formula, symmetry, case, method, remark, result, experimental value
ordered Mg₁.₅Cd₀.₅SnO₄, Imm2, "N-for-O substitution (next to 1 Cd, 2 Mg and 1 Sn), 1 in 16", PBEsol+D3, doubtful: it includes the strain energy of another functional's geometry, energy of substitution 4.85 eV, -
Al₂Fe₃B₂, Cmmm, "(110)-oriented surface, 5.7 Å film", hybrid DFT (HSE06), -, computed band gap E_g 0.00 eV, -
rutile HfO₂, -, -, hybrid DFT (HSE06), doubtful: two programs disagree under PBEsol, elastic stiffness constant C33 493.4 GPa; Hill-averaged Poisson ratio 0.291, HfO2 (phase not stated): Poisson's ratio 0.25 (bulk value)
IrB, Pnma, "(010)-oriented surface, 7.7 Å film", DFT (r2SCAN), -, work function 4.99 eV, -
TiGeO₄, Cm, "neutral H in an interstitial position, 36-atom cell", hybrid DFT (HSE06), -, computed maximum gap around the Fermi energy 3.754 eV; computed gap between the highest occupied and lowest unoccupied levels 0.452 eV; net μ_spin per cell 1 Bohr magnetons; highest spin moment of any atom 0.380 Bohr magnetons, -
Ag₃Y₂Ba, P4/mmm, "(110)-oriented surface, 7.9 Å film", PET-OMat-S (machine-learned potential), -, surface energy 0.58 J/m2, -
CuIr₄, I4/m, -, DFT-PBEsol, -, elastic stiffness constant C33 524.7 GPa; elastic stiffness constant C44 212.2 GPa; Hill-averaged Poisson ratio 0.278, -
Ga₃PtZr₂, P6₃/mmc, "neutral Ga-site vacancy, 36-atom cell", DFT (r2SCAN), -, average DOS within approximately ±0.4 eV of the Fermi level 0.769 states/eV per atom, -
Ni₃MnSr₂Ge₄, C222, "Fe-for-Ni substitution (5-fold site), 1 in 9", WC, doubtful: it includes the strain energy of another functional's geometry, energy of substitution 1.08 eV, -
La₄Ba₂As₃N₂, I4/mmm, "(101)-oriented surface, 9.5 Å film", vdW-DF3-opt2, -, work function 2.50 eV, -
Al₄Ni₂ScCa, Amm2, "Cd-for-Ca substitution, 1 in 4", DFT (r2SCAN), -, average DOS within approximately ±0.4 eV of the Fermi level 0.442 states/eV per atom, -
Al3AsSb2, P63mc, "neutral Sb interstitial, 48-atom cell", hybrid DFT (HSE06), -, computed gap between the highest occupied and lowest unoccupied levels 0.000 eV, -
Ti4MoC5, R-3m, "Hf substituting for Ti (site 1 of 2), 1 in 16", DFT (r2SCAN), -, "lattice constant a 3.068 Å; cell parameter along the c axis 37.80 Å; doped-site bond distance d_avg, averaged over the 6 nearest neighbours 2.224 Å; relative change in volume per atom 1.206 %", -
ZnReF6, R-3, "(11-20) surface, 12.9 Å film", DFT-PBEsol, -, E_vac − E_VBM 5.64 eV, -
Ti5PdSb2, C2/c, "V substituting for Ti (6-fold site), 1 in 20", DFT (r2SCAN), -, average DOS within approximately ±0.4 eV of the Fermi level 1.080 states/eV per atom, -
ordered Sc₂Sn₀.₅Ge₀.₅S, P2/m, -, DFT-PBEsol, -, average DOS within approximately ±0.4 eV of the Fermi level 0.561 states/eV per atom, -
FeCaSbO₅, C2/c, "neutral Fe-site vacancy, 32-atom cell", PBEsol+DMFT, -, highest long-lived on-site d-electron moment in the paramagnetic (PM) phase 4.593 Bohr magnetons; largest equal-time local magnetic moment of any d shell 4.629 Bohr magnetons, -
Cs2TlVSe4, I-42m, "(100) surface, 8.4 Å film", r²SCAN+D3(BJ), -, CBM depth below vacuum 3.61 eV, -
Ir₂BaB₂, I4/mmm, "neutral C in an interstitial position, 25-atom cell, from the pure elements", BLYP, doubtful: it includes the strain energy of another functional's geometry, energy of formation 0.30 eV, -
EuH₂, Pnma, "(010)-oriented surface, 7.3 Å film", hybrid DFT (HSE06), -, highest spin moment of any atom 6.727 Bohr magnetons, -
Mo₆FeVB₈, Cm, -, DFT-PBEsol, -, average DOS within approximately ±0.4 eV of the Fermi level 0.552 states/eV per atom; spin polarisation near the Fermi level -8.32 %; highest spin moment of any atom 1.545 Bohr magnetons; mixing energy relative to VMo₃B₄ and FeMo₃B₄ in the Pm structure 3.666 meV/atom, -
AlZn₂SrSi, I4mm, "(100)-oriented surface, 6.4 Å film", HSE12s, -, work function 3.64 eV, -
Rh₄Ir₅, I4/mmm, "(001)-oriented surface, 3.8 Å film", vdW-DF, -, work function 5.09 eV, -
Ta₂HfSe₆, C2/m, "atomically thin sheet, 1 layer", r²SCAN+D3(BJ), -, E_form -1.00 eV per atom, -
ordered Cd₀.₆₂₅Hg₀.₃₇₅Se₀.₇₅Te₀.₂₅, P1, "neutral Se-site vacancy (site 3 of 6), 32-atom cell, from the pure elements", DFT-PBEsol, -, energy of formation 2.62 eV, -
CaGeN, P4/nmm, "neutral Ca vacancy, 24-atom cell", hybrid DFT (HSE06), -, average DOS within approximately ±0.4 eV of the Fermi level 0.145 states/eV per atom, -
Ti₃La₄O₁₂, R3̄, -, PBEsol+DMFT, -, highest long-lived on-site d-electron moment in the paramagnetic (PM) phase 0.028 Bohr magnetons; largest equal-time local magnetic moment of any d shell 1.181 Bohr magnetons, -
CsCl-type CuPd, -, "Ta-for-Pd substitution, 1 in 16", DFT-PBEsol, -, energy of substitution -0.52 eV, -
Hf2TiNi, P4/mmm, -, DFT-PBEsol, -, incompressibility 134 GPa, -
VTi₂Hf₂Se₁₀, C2/m, "atomically thin sheet, 1 layer", rVV10, -, E_form -0.95 eV per atom, -
CdBaS₂, Pnma, "(001)-oriented surface, 20.7 Å film", HISS, -, E_vac − E_VBM 6.80 eV, -
CoMnGe, P6̄2m, "(101̄0)-oriented surface, 10.5 Å film", MACE-MPA-0 (machine-learned potential), -, surface energy 1.73 J/m2, -